{"formula": "product complex of the gas-phase ligand exchange Co(tmeda)Cl2 + Al(C2H5)3 → Co(tmeda)(C2H5)Cl + Al(C2H5)2Cl", "case": "quartet; tmeda: tetramethylethylenediamine", "xc": "ωB97X-D3(BJ)", "length of the Co–Cl bond that is cleaved in the reaction [Å]": 3.04, "Mayer bond order (MBO) of the Co–Cl bond cleaved during the reaction": 0.13, "length of the Al–C bond that is cleaved in the reaction [Å]": 4.15, "Mayer bond order (MBO) of the Al–C bond cleaved during the reaction": 0.00, "Co–C distance (bond formed in the reaction) [Å]": 1.99, "Co-C Mayer bond order (bond formed by the reaction)": 0.98}